Q: What does WC give for triclinic Ir3RhP8 [P1, triclinic] (remark: doubtful: it includes the strain energy of another functional's geometry)?
A: The ΔE_mix vs. P21/c RhP2 and P21/c IrP2 is -0.592 meV/atom.